Computed values

[DFT-r2SCAN] Zr2CoSi2 (C2/m): bulk modulus = 160 GPa
[DFT-r2SCAN] cubic La12Ni6Pb (Im-3, no. 204), (211) face, without spin polarization: surface formation energy = 0.86 J/m²
[DFT-r2SCAN] orthorhombic Mn2Pd3 (Cmcm, no. 63), (131) face: E_vac − E_F = 4.36 eV
[DFT-r2SCAN] InAs: heat of formation = -0.39 eV atom⁻¹ [measured: formation enthalpy = -58.601 kJ/mol, or -0.30368 eV/atom (298 K)]
[DFT-r2SCAN] orthorhombic Sc4SbS3 (Cmmm, no. 65), (201) face: surface formation energy = 0.49 J/m²
[DFT-r2SCAN] monoclinic HfZr2C2 (C2/c, no. 15), (11-1) face: E_vac − E_F = 3.37 eV
[r²SCAN+rVV10] monoclinic NaCuS2 (P2_1/c, no. 14), (102) face (remark: may be polar): surface formation energy = 0.48 J/m²
[DFT-PBEsol] trigonal CuTi4Se8 (P-3m1, no. 164), (01-11) face: surface formation energy = 0.39 J/m²
[DFT-r2SCAN] cubic LiPt7 (Fm-3m, no. 225): density = 19.24 g cm⁻³, formation energy ΔE_cp relative to the most competing phases = -36 meV/atom, E_coh = 5.42 eV atom⁻¹, total density of states (TDOS) at E_F = 1.10 per eV per atom
[r²SCAN+rVV10] orthorhombic LiSb3O4Cl2 (Amm2, no. 38): density = 5.20 g cm⁻³, formation energy ΔE_cp relative to the most competing phases = 12 meV/atom, E_coh = 3.95 eV atom⁻¹
[r²SCAN+DMFT at 600 K with a fixed double counting, paramagnetic] rhombohedral Zr2IrAl3 (R-3m, no. 166), double counting: fixed, bands: r2scan, kelvin: 600: paramagnetic DMFT band gap = 0.0 eV, effective mass enhancement from dynamical mean-field theory = 1.01, DMFT-calculated electronic heat capacity coefficient per f.u. = 7.6 mJ/(mol K²), long-lived local magnetic moment (DMFT) = 0.03 Bohr magnetons, equal-time local moment from DMFT = 1.258 Bohr magnetons
[r²SCAN+U] tetragonal Sr3TiVO7 (I4mm, no. 107): density = 5.13 g cm⁻³, formation energy ΔE_cp relative to the most competing phases = 4 meV/atom
[DFT-r2SCAN] hexagonal GaHf3N2 (P6_3/mmc, no. 194): atomic volume = 14.1 Å³ per atom
[DFT-r2SCAN] Cr2TiSe4 (Cm): net magnetic moment μ = 1.14 μB/atom
[DFT-r2SCAN] Cr3S4-type FeTi2S4 (C2/m, no. 12): net magnetic moment μ = 0.31 μB/atom
[DFT-HSE06] monoclinic Sr3Ta2O8 (C2/m, no. 12), without spin polarization: calculated minimum direct band gap = 5.90 eV, density = 6.00 g cm⁻³